Computed values

formula & functional & remark & result \\
\hline
CuSi on amorphous ZrO2 & r2SCAN meta-GGA & a learned potential made the glass & separated-electrode WF 4.68 eV; work of adhesion W$_{ad}$ for rigid separation 1.44 J/m2 \\
vertical MoSSe/PtS$_{2}$ heterostructure of monolayers & HSE06 with r²SCAN's spin-orbit shift & - & calculated bandgap of the bottom layer 2.62 eV; calculated bandgap of the top layer 1.94 eV \\
trigonal La$_{2}$O$_{2}$Se(0001) on a cubic Ge(111) substrate & r²SCAN+rVV10 with HSE06 band edges & - & hole barrier from the film into the substrate -2.06 eV; electron barrier from the substrate into the film 0.527 eV \\
tetragonal Si$_{3}$Ge(112) [diamond structure (110)] deposited on monoclinic Cu$_{2}$SnS$_{3}$(010) & r²SCAN+rVV10 & - & ideal work of separation (W$_{sep}$) 2.24 J/m2; shortest interatomic distance across the interface 2.23 angstrom; interface dipole Δ -0.190 eV \\
Bi2Te2S on SnSe2 & r²SCAN+rVV10 with HSE06 band edges & - & electron barrier from the bottom layer into the top layer 0.0751 eV \\
cubic LaPd$_{3}$(100)/SnSe(010) (Cmcm) stack & r²SCAN+rVV10 with HSE06 band edges & this method failed a lab check: a barrier's change between two metals on one substrate & φ$_{Bn}$ -0.0766 eV; φ$_{Bp}$ 0.566 eV \\
cubic K$_{2}$SiF$_{6}$(110) deposited on cubic Cu$_{3}$VS$_{4}$(110) & r²SCAN+rVV10 & - & ideal work of separation (W$_{sep}$) 0.588 J/m2; shortest interatomic distance across the interface 2.02 angstrom; interface dipole Δ -0.399 eV \\
cubic LiAlSi(100) deposited on tetragonal Sr$_{2}$TiO$_{4}$(001) & r²SCAN+rVV10 & - & ideal work of separation (W$_{sep}$) 1.49 J/m2; shortest interatomic distance across the interface 1.77 angstrom; interface dipole Δ 2.14 eV \\